KAlTe2 in Immm | SevenNet-l3i5+D3(BJ) (machine-learned potential) | ΔE relative to C2/c 43.58 meV/atom
BiO2 in P42/mnm | LAK (remark: doubtful: it includes the strain energy of another functional's geometry) | ΔE relative to C2/c 96.37 meV/atom
AsS in Fm-3m | r²SCAN (remark: doubtful: it includes the strain energy of another functional's geometry) | ΔE relative to C2/c 454.6 meV/atom